formula & symmetry & functional & electrons per atom (filled shells, Cu 3d) & band centre from the Fermi level (filled shells, Cu 3d) [eV] & electrons per atom (filled shells, Ga 4s) & band centre from the Fermi level (filled shells, Ga 4s) [eV] & electrons per atom (filled shells, Ga 4p) & band centre from the Fermi level (filled shells, Ga 4p) [eV] \\
\hline
intermetallic CuGaSn & R-3m, rhombohedral & r2SCAN meta-GGA & 9.7 & -3.86 & 1.3 & -6.20 & 2.1 & -3.90 \\